Computed values

## ferroelectric Pca2_1 Hf0.5Zr0.5O2(001) film sandwiched between N-terminated TiN(111) electrodes under short-circuit conditions, 8 cation planes thick, ordered alloy, rock-salt TiN strained to fit the film, abrupt single-domain model, polarization counted from cubic fluorite, with 1/2 O added and 1/2 H added for each outermost cation at its top interface, polarized toward the top interface, at the interface that the polarization points toward
r2SCAN+rVV10 results
remark: not checked against measurements; an electrode reconstructed
density of atomic contacts across the interface between film-side H and electrode-side N: 3.8 per nm²
shortest contact distance between film H and electrode N atoms: 1.02 Å
average H–N contact length (H in the film, N in the electrode): 1.03 Å
density of atomic contacts across the interface between film-side O and electrode-side Ti: 6.3 per nm²
shortest contact distance between film O and electrode Ti atoms: 1.82 Å
average O–Ti contact length (O in the film, Ti in the electrode): 1.97 Å